DFT results

Compound & Symmetry & Method & Absorptive part ε$_{2}$ of the interband dielectric function averaged from 800 to 2500 nm \\
\hline
La2NiB10 & Pbam & DFT (r2SCAN) & 20 \\
Hf$_{6}$Si$_{2}$P & P-62m & DFT (r2SCAN) & 35 \\